| Compound | Space group | Case | Theory | Remark | Result |
|---|---|---|---|---|---|
| tetragonal Ra2MgF6 | I4/mmm | (100) slab, film thickness 6.1 Å | SOGGA | doubtful: it includes the strain energy of another functional's geometry | surface energy γ 0.6 J m⁻² |
| tetragonal NiCu2Al | I-4m2 | - | vdW-DF | - | density of electronic states g(E) within roughly 0.4 eV on either side of the Fermi level 0.399 states/eV per atom |
| hexagonal Zn4Al3 | P63/m | (0001) slab, film thickness 11.5 Å | hybrid DFT (HSE06) | doubtful: it includes the strain energy of another functional's geometry | surface energy γ 0.5 J m⁻² |
| orthorhombic ordered GaP0.6As0.4 | Imm2 | (100) slab, film thickness 7.8 Å | TASK | - | VBM depth below vacuum 5.5 eV |
| Cs2PdTe2 | Immm | (100) surface, 8.1 Å film | hybrid DFT (HSE06) | doubtful: it includes the strain energy of another functional's geometry | surface energy γ 0.4 J m⁻² |
| orthorhombic Ca3PbMo2O10 | Pmm2 | - | r²SCAN+rVV10 | - | ρ_calc 4.234 g cm⁻³; ⟨d_NN⟩ 1.956 Å; a-axis lattice constant 5.719 Å; cell parameter along the b axis 5.856 Å; average distance between Pb and its 4 nearest neighbours 2.385 Å; average distance between Ca and its 4 nearest neighbours 2.293 Å |
| monoclinic Hf3Zr14WP18 | C2 | - | vdW-DF3-opt2 | - | density of electronic states g(E) within roughly 0.4 eV on either side of the Fermi level 0.525 states/eV per atom |
| monoclinic In5GaP6 | C2 | neutral V_P defect (site 1 of 3), 36-atom cell, chemical potentials of the pure elements | r²SCAN+D3(BJ)-ATM | - | defect formation enthalpy ΔH_f 2.9 eV |
| Ag5Cu4 | I4/mmm | Ni substituting for Cu (8-fold site), 12.5% Ni | rev-vdW-DF2 | - | density of electronic states g(E) within roughly 0.4 eV on either side of the Fermi level 0.334 states/eV per atom |
| tetragonal MgLaZnIn2 | I-4m2 | (100) slab, film thickness 9.0 Å | hybrid DFT (HSE06) | - | theoretical band gap 0.0 eV |
| ScFe4P2 | P42/mnm | - | rMS-RPBEl | - | density of electronic states g(E) within roughly 0.4 eV on either side of the Fermi level 0.731 states/eV per atom; spin polarization around the Fermi energy -25.43 %; highest spin magnetic moment among all atomic sites 2.253 μ_B |
| rhombohedral Sc2Zr3Zn2 | R3m | neutral V_Zn defect (next to 4 Sc, 3 Zn and 4 Zr), 28-atom cell, chemical potentials of the pure elements | DFT (r2SCAN) | - | defect formation enthalpy ΔH_f 1.9 eV |